Calculated properties

| Compound | Space group | Case | Theory | Maximum host-atom displacement Δr_max [Å] |
|---|---|---|---|---|
| orthorhombic ordered In0.5Al0.5As0.5P0.5 | Pmm2, orthorhombic | neutral Li_i defect, 32-atom cell | DFT (PBEsol) | 0.090 |
| zinc-blende GaAs | - | neutral H_i defect, 32-atom cell | r2SCAN meta-GGA | 0.552 |